First-principles data

Compound & Symmetry & Method & Spectral bandwidth of optical hyperbolicity [eV] & Chroma & Lightness index L* & CIELAB a* & b* value & Lowest plasma energy ħω_p over all polarisations [eV] \\
\hline
Sc2Rh6C & Fm-3m & r2SCAN meta-GGA & 0.00 & 4 & 78 & -3 & -3 & 5.18 \\